Simulation summary

* CuCaO₂ (P4/mmm, tetragonal), neutral Ca vacancy defect, in the calcium-rich limit: r²SCAN unrelaxed formation energy 8.71 eV, change of net moment 0.0 μB
* ζ-Zn₁₃Fe, neutral Fe vacancy defect, in the iron-rich limit: r²SCAN unrelaxed formation energy 1.02 eV, change of net moment -1.9 μB
* β-lithium orthotantalate, neutral O vacancy defect, Wyckoff site 8f, x = 0.17, y = 0.38, z = 0.86, O-rich chemical potential: r²SCAN unrelaxed formation energy 6.73 eV, change of net moment 0.0 μB
* AlAu₆Cu₂ (Fmmm, orthorhombic), neutral Al vacancy defect, in the aluminum-rich limit: r²SCAN unrelaxed formation energy 1.50 eV, change of net moment 0.0 μB
* Ba3Si4 (P42/mnm), neutral Si vacancy, site 8i at 0.1 0.7 0, Si-rich: r²SCAN unrelaxed formation energy 1.68 eV, change of net moment 0.0 μB
* calcium acid pyrophosphate (C2/c, monoclinic), neutral Ca vacancy defect, in the calcium-rich limit: r²SCAN unrelaxed formation energy 13.43 eV, change of net moment 2 μB
* CaCoSi (P4/nmm), neutral Si vacancy, Si-rich: r2SCAN+rVV10 unrelaxed formation energy 3.78 eV, change of net moment 0.0 μB
* In₂CuPSe₂ (I4̄m2, tetragonal), neutral P vacancy defect, in the phosphorus-rich limit: r2SCAN+rVV10 unrelaxed formation energy 2.81 eV
* orthorhombic yttrium nickelate, neutral O vacancy defect, Wyckoff 8d, x = 0.2, y = 0.55, z = 0.7, oxygen-rich growth: r2SCAN+U unrelaxed formation energy 3.20 eV, change of net moment 2 μB
* Al4GeS4 (Pa-3), neutral S vacancy, site 24d at 0.09 0.75 0.16, S-rich: r²SCAN unrelaxed formation energy 4.31 eV, change of net moment 0.0 μB
* orthorhombic barium fluoride, neutral Ba vacancy defect, in the barium-rich limit: r²SCAN unrelaxed formation energy 15.09 eV, change of net moment 2 μB
* Zn₃PdLa₂ (Pmm2, orthorhombic), neutral Pd vacancy defect, in the palladium-rich limit: r²SCAN unrelaxed formation energy 2.12 eV, change of net moment 0.0 μB